one Rh atom on free-standing pristine monolayer InSe | rev-vdW-DF2 on r2SCAN+rVV10 geometries (remark: not checked against measurements) | cross-layer diffusion barrier from the global-minimum site 1.75 eV
bare Mo(110), reaction Ru(chd)(CO)3 → Ru(CO)3* + chd* (Ru(chd)(CO)3 = tricarbonyl(1,3-cyclohexadiene)ruthenium), 1.12 nm² cell | RPBE//r2SCAN+rVV10 (remark: r2SCAN+rVV10 missed its lab check on barriers; from a constrained structure, not a true saddle) | surface reaction barrier starting from the adsorbed state 1.37 eV | E$_{TS}$ relative to the separated reactants -1.07 eV
clean α-Al$_2$O$_3$(0001) surface, surface Al atom (bonded to 3 O and H; 0.4 Å above the adsorbate-free surface's top heavy atom) beside intact adsorbed SiHCl3, adsorbed at an areal density of 0.73/nm² | PBEsol ΔSCF on r2SCAN+rVV10 geometries (remark: its lab check passed, but had no case like this; its calibration, in a metal, may not carry over; at best metastable, as a reacted form is lower; a bond of the surface opens) | Al 2p3/2 BE (vs. E$_{vac}$ of the adsorbate-free surface, one-point calibration to experiment) 78.87 eV
H + Re system (two neutral atoms in free space), lowest electronic state found, classical scattering, repulsive part of the potential, vs. center-of-mass energy | scalar-relativistic MP2 (remark: not checked against measurements) | cross section for momentum transfer at an energy of 100 eV 1.19 Å² | cross section for momentum transfer at an energy of 300 eV 0.585 Å² | cross section for momentum transfer at an energy of 1000 eV 0.227 Å² | cross section for momentum transfer at an energy of 3000 eV 0.0841 Å²
hawleyite (cadmium sulfide), interstitial H atom (H$_{i}$), chemical potentials referenced to the elemental phases | r2SCAN with HSE06 band edges (remark: not checked against measurements) | E$_{form}$ (E$_F$ at midgap) 0.49 eV | most stable charge state with the Fermi level at midgap 1 e
IGZO (space group P2/m, #10), Ag replacing Ga (Ag$_{Ga}$), cation-ordered cell, M = 0 μB at charge 0, M = 1 μB at charge -1 | HSE06 + one-dimensional multiphonon theory (remark: such values missed their lab check badly, and real capture can be far faster) | electron trapping cross-section at 300 K, direct multiphonon mechanism, trap charge 0 before capture 5.6e-16 cm² | electron trapping cross-section at 150 K, direct multiphonon mechanism, trap charge 0 before capture 5.8e-16 cm² | electron trapping cross-section at 450 K, direct multiphonon mechanism, trap charge 0 before capture 6e-16 cm² | electron capture coefficient C$_n$ at 300 K by direct multiphonon capture, initial charge state 0 1.3e-08 cm³/s | activation energy of the electron capture cross-section near 300 K, charge state 0 0.00 eV
La$_2$Pd$_2$In (space group P4/mbm, #127), r2SCAN-optimized geometry | r2SCAN with spin–orbit coupling | resistivity–mean free path product for transport along a, constant-λ approximation 19.2 ×10⁻¹⁶ Ω m² | (ρ₀λ)_c, constant mean free path 17.6 ×10⁻¹⁶ Ω m² | ρλ product (constant mean free path, from the direction-averaged conductivity) 18.6 ×10⁻¹⁶ Ω m²
bare NiSi(010), in the setting Pnma, whose b is the shortest axis, B atom (in BF2; bonded to 2 F, and to Si of the surface) of reacted BF3 (split into BF2 (on Si) and F (on Si)), coverage 0.89 per nm² | PBEsol ΔSCF on r2SCAN+rVV10 geometries (remark: not checked against measurements; the thin slab distorts; the surface is metastable, as it has a lower form; other products may be lower) | boron 1s core-electron binding energy shift (ΔCEBE) from B bonded to 3 F in gaseous BF$_3$, after addition of the work function of the surface without adsorbate -6.24 eV
aqueous cleavage of the Al-O bond of [Al(OH)3-OSi(OH)3]⁻ (a cluster model of a silicate of Al) by water, neat H₂O, hydrolytic route, 3 added explicit H₂O | B3LYP-D4/C-PCM (remark: this method missed its lab check; the metal has fewer neighbors than in many solids, so may react far more easily than its film; the metal may hold too few waters; ωB97M-V's barriers on metals are below measured ones; forms with a further bridge, which can be much lower, were left out) | Gibbs energy change at 25 °C on going from the structure at the foot of the ωB97M-V barrier to the one at its top 77.5 kJ/mol
a 5-atom Mo cluster on bare GaN(10-10), lowest form found, unreacted with the surface | r2SCAN+rVV10 (remark: this method missed its lab check; rests on an intact structure that is metastable against reacting with the surface) | adatom detachment energy (one atom, final state an isolated adatom) 1.97 eV | dissociation energy into adsorbed 3-atom and 2-atom clusters 1.90 eV
gas-phase dissociation Sn(allyl)Me3⁺ → Sn(allyl)Me2 + CH3⁺ | ωB97M-V//ωB97X-D3(BJ) (remark: not checked against measurements) | dissociation energy D_0 5.09 eV
vacuum-separated HfO$_2$ (110) slab containing 2 cation planes and constructed from the tetragonal structure (space group P42/nmc), 2 O removed from each face of the 26 Å² slab cell with 2 F added for each one, indexed using cell edges of 3.6, 3.6 and 5.2 Å | r2SCAN+rVV10 (remark: not checked against measurements) | parent-crystal ΔE vs. bulk monoclinic (P21/c) 127.8 meV per cation
Si(100)-(2×1), with one H on each dimer atom, band of the bend of CH bonded to two C and Hf (mixed with the C-C stretch of CH bonded to two C and Hf; the highest in wavenumber of 6 such; 2 modes per cell) at the reacting site after the step Si-H* + HfCp(NMe2)3 → Si-Hf(C5H5)(NMe2)2* + HNMe2, 1.2 nm² cell | PBEsol (remark: the product may have lower forms) | intensity-weighted average harmonic wavenumber 1424 cm⁻¹
interstitial Cl in amorphous In-Ga-O with an In/Ga atomic ratio of 1/1, at a site where it relaxes in charge state -1 to a chloride ion with one Cl–Ga bond of 2.52 Å and two Cl–In bonds of 2.70 and 2.80 Å, Fermi level at the CBM, relative to ½Cl$_2$ | HSE06 (remark: a learned potential made the glass; not checked against measurements; one site in one model) | ΔE$_f$ (charge -1) 0.54 eV
the reaction HI* → H* + I* on Si-terminated IrSi(011) (axes b < a < c) | harmonic transition-state theory on rev-vdW-DF2 (remark: this method missed its lab check on barriers; the saddle is mainly another motion than the bond's breaking) | log10 of the rate constant of the forward reaction in s⁻¹ at 200 °C 11.9 | log10 of the rate constant of the forward reaction in s⁻¹ at 300 °C 12.1 | log10 of the rate constant of the forward reaction in s⁻¹ at 400 °C 12.2 | 300 °C reverse rate constant per site at unit coverages, log10(k/s⁻¹) 0.9 | log10 γ at 300 °C, γ = reaction probability per gas-surface collision -0.1
slab model of the orthorhombic Pca21 Hf$_{0.5}$Zr$_{0.5}$O$_2$ (100) surface (free-standing, 4 cation layers), c is the polar axis, cation planes alternate between Hf and Zr, equilibrium in-plane lattice, areas of the original cut, nothing adsorbed, face names follow the as-cut polarization | LDA on r2SCAN+rVV10 geometries (remark: not checked against measurements; the film left that phase as it relaxed, and what it became depends on the search) | slab energy in excess of the bulk crystal divided by the total area of both surfaces 1.266 J/m² | energy with respect to the bulk monoclinic (P21/c) phase 547.3 meV per cation | E$_{vac}$(P+ face) − E$_{vac}$(P− face) 0.01 eV